First-principles data

Within r2SCAN with HSE06 band edges, a Hg_Cd center in Mg2HgCdS4 (space group I-42m) (under the most favorable growth conditions for the defect) is found to have a formation energy with Fermi level in mid gap of 0.08 eV.